{"compound": "YWN3", "space_group": "Cmcm", "method": "r²SCAN", "a-axis electron effective mass [m_e]": 0.40, "electron effective mass along c [m_e]": 0.65}
{"compound": "orthorhombic MnF5", "space_group": "Pnma", "method": "r2SCAN+U+rVV10", "a-axis hole effective mass [m_e]": 2.7, "m_h* (∥ b) [m_e]": 2.9, "hole effective mass along [001] [m_e]": 36}
{"compound": "rhombohedral CuIn4SbS8", "space_group": "R3m", "method": "r²SCAN", "shear modulus of elasticity [GPa]": 24.9, "Young modulus [GPa]": 67.0, "Poisson's ratio": 0.34, "ρ_calc [g/cm3]": 4.72, "K [GPa]": 71.3, "universal elastic anisotropy index": 0.83}
{"compound": "Ti3Zn2Al", "space_group": "P4/mmm", "method": "r²SCAN", "remark": "metallic, and in good metals electrons carry most of the heat", "electronic thermal conductivity from the Wiedemann–Franz law at 300 K [W/mK]": 24, "B/G ratio": 1.60, "speed of longitudinal sound waves [km s⁻¹]": 6.31, "shear-wave speed c_s [km s⁻¹]": 3.69, "average sound speed v_avg [km s⁻¹]": 4.09, "Debye temperature [K]": 487, "minimum lattice thermal conductivity κ_min [W/mK]": 1.2}